Calculated properties

F3 Mn1 [Pm-3m] by r²SCAN+U -> formation energy -2.75 eV/atom; vs expt.: F3 Mn1 (C2/c): formation enthalpy -1071.1 kJ/mol (298 K)
F2 Mo1 O4 Ti1 [P1] by r²SCAN+rVV10 -> net spin moment 0.00 μB/atom
KCu2O2 [Cmcm] by r²SCAN+U -> energy gain ΔE of the spin-spiral (SS) state vs. the lowest collinear state 1.1 meV per magnetic atom, spin-spiral rotation angle per unit length 213 ° per nm, spin-spiral period 17 Å, departure from collinearity between the closest mutually rotated neighbouring moments in the spiral 64 °
Al1 In1 Te2 [I4/mcm] by r²SCAN+rVV10 (remark: without spin-orbit coupling) -> theoretical band gap 0.05 eV
Ba1 Ge4 Sr1(01-11) slab [P-3m1] by DFT-r2SCAN -> γ_surf 0.65 J m⁻²
Ba2 O3 Sn1 [P21/c] by DFT-r2SCAN -> calculated density 5.90 g/cm^3, energy above the convex hull of competing phases -7 meV per atom, cohesive energy per atom 5.10 eV/atom
Ag1 In1 Se4 Zn2 [Pmn21], light: sun, lifetime: 1, gap: HSE06, bands: semilocal by a photovoltaic cell's simulation (drift-diffusion, with HSE06's gap and AMSET on r²SCAN's bands) -> η_cell under solar irradiation 18.4 %, Voc (solar illumination) 0.89 V, short-circuit current per unit incident power under solar illumination 261 mA/W, J–V curve fill factor under solar irradiation 79 %
In1 Sb2 Sc1 [Pm] by r²SCAN+rVV10 -> net spin moment 0.00 μB/atom
Lu2 O5 Ru1 [Pnma] by DFT-r2SCAN -> calculated density 8.49 g/cm^3, energy above the convex hull of competing phases 175 meV per atom, cohesive energy per atom 6.34 eV/atom
N5 Sc3 W1 [R-3m] by DFT-r2SCAN -> formation energy -1.59 eV/atom
Be1 Nb4 Si1(211) slab [P4/mcc] by DFT-r2SCAN -> γ_surf 2.67 J m⁻²
Be1 Cr1 N2 [R3m] by DFT-PBEsol -> net spin moment 0.00 μB/atom